[HSE06 on r²SCAN+rVV10 geometries] a parallel bilayer of H-MoTe2 in AbA BcB stacking, under a vertical pressure of 2 GPa, sites lettered from the bottom, anions in capitals (remark: not checked against measurements): splitting of the top two valence bands at K = 99 meV, mean electrostatic potential at the upper layer's atoms minus the lower's = -78.7 mV
[rev-vdW-DF2 with spin-orbit coupling] rhombohedral-stacked MoS2 bilayer in the AbA BcB configuration, under a vertical pressure of 2 GPa, sites lettered from the bottom, anions in capitals (remark: not checked against measurements): splitting of the top two valence bands at K = 101 meV, mean electrostatic potential at the upper layer's atoms minus the lower's = -88.2 mV